Calculated properties

With r2SCAN+rVV10, we obtain for rhombohedral Na3La3ZrTe8 (R-3m) a magnitude of the La quadrupole coupling constant of 13.0 MHz, a max. NQR freq. (La) of 2.78 MHz, a Vzz at the Zr nucleus of -1.05 ×10²¹ V/m², a ηQ(Zr) of 0.00, a magnitude of the Zr quadrupole coupling constant of 4.46 MHz and a max. NQR freq. (Zr) of 1.34 MHz.

Calculations on Ba2Pt4CuIn3 (P-4m2) with r2SCAN meta-GGA yield a magnitude of the Cu quadrupole coupling constant of 3.20 MHz and a max. NQR freq. (Cu) of 1.60 MHz.

Calculations on tetragonal Bi2ZnFeO6 (P4mm) with r2SCAN+U yield a magnitude of the Zn quadrupole coupling constant of 14.2 MHz, a max. NQR freq. (Zn) of 4.26 MHz, a Vzz at the Fe nucleus of -5.80 ×10²¹ V/m² and a ηQ(Fe) of 0.00.

With r2SCAN meta-GGA, we obtain for tetragonal ScNbPt6 (P4/mmm) a magnitude of the Nb quadrupole coupling constant of 2.35 MHz and a max. NQR freq. (Nb) of 0.391 MHz.

With r2SCAN meta-GGA, we obtain for CuCo3S8 (R-3) a magnitude of the Co quadrupole coupling constant of 19.2 MHz and a max. NQR freq. (Co) of 3.69 MHz.

With r2SCAN meta-GGA, we obtain for monoclinic GdCrOS2 (C2/m) a magnitude of the O quadrupole coupling constant of 2.20 MHz and a max. NQR freq. (O) of 0.658 MHz.

With r2SCAN meta-GGA, we obtain for monoclinic CaLa2Ni4Al2 (C2/m) a magnitude of the La quadrupole coupling constant of 33.3 MHz, a max. NQR freq. (La) of 7.12 MHz, a Vzz at the Al nucleus of 3.75 ×10²¹ V/m², a ηQ(Al) of 0.30, a magnitude of the Al quadrupole coupling constant of 13.3 MHz and a max. NQR freq. (Al) of 3.92 MHz.

With r2SCAN meta-GGA, we obtain for hexagonal BaInGe (P63/mmc) a magnitude of the Ge quadrupole coupling constant of 11.7 MHz and a max. NQR freq. (Ge) of 1.96 MHz.

Calculations on trigonal CeMnI6 (P-31m) with r2SCAN+U+rVV10 yield a magnitude of the I quadrupole coupling constant of 313 MHz and a max. NQR freq. (I) of 83.9 MHz.

With r2SCAN+rVV10, we obtain for KNaGe2Br6 (C2/c) a magnitude of the Na quadrupole coupling constant of 1.92 MHz, a max. NQR freq. (Na) of 1.02 MHz, a Vzz at the Ge nucleus of -6.83 ×10²¹ V/m², a ηQ(Ge) of 0.26, a magnitude of the Ge quadrupole coupling constant of 32.4 MHz and a max. NQR freq. (Ge) of 5.37 MHz.

With r2SCAN meta-GGA, we obtain for orthorhombic SrRuO3 (Cmcm) a magnitude of the Ru quadrupole coupling constant of 139 MHz and a max. NQR freq. (Ru) of 41.7 MHz.

Calculations on monoclinic CaAu2BiSb (P21/m) with r2SCAN+rVV10 yield a magnitude of the Bi quadrupole coupling constant of 375 MHz, a max. NQR freq. (Bi) of 61.9 MHz, a Vzz at the Sb nucleus of -6.12 ×10²¹ V/m², a ηQ(Sb) of 0.78, a magnitude of the Sb quadrupole coupling constant of 80.3 MHz and a max. NQR freq. (Sb) of 22.0 MHz.

With r2SCAN meta-GGA, we obtain for tetragonal BaNd2Sc2O7 (P42/mnm) a magnitude of the Sc quadrupole coupling constant of 12.8 MHz and a max. NQR freq. (Sc) of 2.71 MHz.

With r2SCAN meta-GGA, we obtain for orthorhombic CrNiRh (Imm2) a magnitude of the Ni quadrupole coupling constant of 3.33 MHz, a max. NQR freq. (Ni) of 1.73 MHz, a Vzz at the Rh nucleus of 3.71 ×10²¹ V/m² and a ηQ(Rh) of 0.59.

Calculations on orthorhombic ScGaTe3 (Pnma) with r2SCAN+rVV10 yield a magnitude of the Ga quadrupole coupling constant of 8.36 MHz and a max. NQR freq. (Ga) of 4.18 MHz.

With r2SCAN meta-GGA, we obtain for monoclinic NiAuZn (P21/m) a magnitude of the Zn quadrupole coupling constant of 6.25 MHz and a max. NQR freq. (Zn) of 1.80 MHz.